When cubic LaTe(100) on ferroelectric orthorhombic ZrO2(100) is calculated with r2SCAN+rVV10 (remark: this method failed a lab check: work of separation), the W_sep is 1.00 J/m².

We ran r2SCAN+rVV10 on monoclinic CuAl(001) on emplectite BiCuS2(001) (remark: this method failed a lab check: work of separation) and found that its W_sep is 1.40 J/m².

When body-centered tetragonal In(001) on tetragonal BaAu2O4(100) is calculated with r2SCAN+rVV10 (remark: this method failed a lab check: work of separation), the W_sep is 2.83 J/m².

We ran r2SCAN+rVV10 on cubic Co2MnSi(110) on tetragonal InGaP2(100) [zincblende (110)] (remark: this method failed a lab check: work of separation) and found that its W_sep is 2.54 J/m².

We ran r2SCAN+rVV10 on W(110) on top of Al2O3(0001) (corundum structure) (remark: this method failed a lab check: a work of adhesion's change between two substrates) and found that its W_sep is 1.37 J/m², its work of adhesion (capped at twice the metal surface energy) is 1.37 J/m² and its contact angle is 131 degrees.

When orthorhombic FeAl6(001) on orthorhombic LaOS(111) is calculated with r2SCAN+rVV10 (remark: this method failed a lab check: work of separation), the W_sep is 1.88 J/m².

When cubic HfRu(110) on orthorhombic Zn2SnO4(100) [spinel (110)] is calculated with r2SCAN+rVV10 (remark: this method failed a lab check: work of separation), the W_sep is 3.70 J/m².

We ran r2SCAN+rVV10 on hexagonal Zr5Ge3(10-11) on β-MoTe2(001) and found that its W_sep is 1.58 J/m², its shortest distance across the interface is 2.82 angstrom and its junction contact potential is -1.48 eV.